First-principles data

InGaN2 (space group P-4m2, #115), O_N (next to 4 In), site fraction 1/16 / r2SCAN / cell length a: 3.347 Å / c: 9.606 Å / average nearest-neighbor distance at the 4-coordinate dopant site: 2.188 Å / relative change in volume per atom: 0.676 %
Ge2Si3C3 (space group Pm, #6), Si_Ge^{0} (site 2 of 2), supercell size: 32 atoms / r2SCAN / density of electronic states g(E) within roughly 0.4 eV on either side of the Fermi level: 0.143 states/eV per atom
Sr2Pd4GeAs3 (space group P-4m2, #115), Vac_As^{0} (4-fold site), supercell size: 30 atoms, reference: pure elements / r²SCAN+SOC (remark: doubtful: it includes the strain energy of another functional's geometry) / formation enthalpy: 1.35 eV
orthorhombic ruthenium diboride, Ca_Ru, site fraction 1/8 / r²SCAN+SOC / density of electronic states g(E) within roughly 0.4 eV on either side of the Fermi level: 0.266 states/eV per atom
calcium oxide, Sn_Ca, site fraction 1/16 / r2SCAN / energy of substitution: 5.03 eV
Ta2Ni3Zn (space group P63/mmc, #194), Mo_Ta, site fraction 1/12 / HSE06 (remark: doubtful: the cells may differ in a second way, such as a distortion that only some of them made, so their differences needn't come from the stated change) / energy of substitution: 0.01 eV
Mg4PdAu2 (space group R-3m) / r2SCAN / ΔHf: -0.62 eV/atom
BaRh2In (space group R-3m, #166) / r²SCAN+SOC (remark: doubtful: it includes the strain energy of another functional's geometry) / ΔHf: -0.40 eV/atom
Mg3HgO2S2 (space group C2, #5) / r2SCAN / electron effective mass m*: 0.26 m₀
(0 1 0) Y6RuRh5 surface (space group Cmmm, #65), t_film = 7.2 Å / PBEsol / vacuum work function: 3.85 eV
TiMoC (space group R3m), (11-20) surface, 7.5 Å film / HISS / calculated energy gap: 0.00 eV
Ba2PI (space group R-3m, #166) / vdW-DF3-opt2 (remark: doubtful) / hole effective mass (harmonic mean over directions): 1.608 m₀
Ca2Pd3Si (space group R-3m, #166), Vac_Pd^{0}, supercell size: 24 atoms, reference: pure elements / r²SCAN+SOC (remark: doubtful: it includes the strain energy of another functional's geometry) / formation enthalpy: 1.98 eV
RuPtNi2 (space group P4/mmm, #123) / MVS / density of electronic states g(E) within roughly 0.4 eV on either side of the Fermi level: 1.226 states/eV per atom
YSc2InN4 (space group Cmmm, #65), Vac_In^{0}, supercell size: 32 atoms / PBEsol (remark: doubtful: the moment doesn't fit the electron count, so bands are partly filled on this k-mesh) / total magnetic moment per cell: 1.593 μ_B / maximum site-projected spin moment: 0.323 μ_B
(11-20) CdZnSe2 surface (space group R3m, #160), t_film = 8.3 Å / r2SCAN / conduction band minimum below the vacuum level: 4.00 eV